Simulation summary

PET-OMat-S (machine-learned potential) gives Sn2Ge7Si3 [P3m1] (under +4.5% shear between [1-100] and [11-20]) a wavenumber of the lowest-lying optical phonon at the Brillouin zone centre (negative if imaginary) of 34.68 cm-1.
rev-vdW-DF2 predicts that In2PdHf [P4/mmm] has a wavenumber of the lowest-lying optical phonon at the Brillouin zone centre (negative if imaginary) of 72.77 cm-1.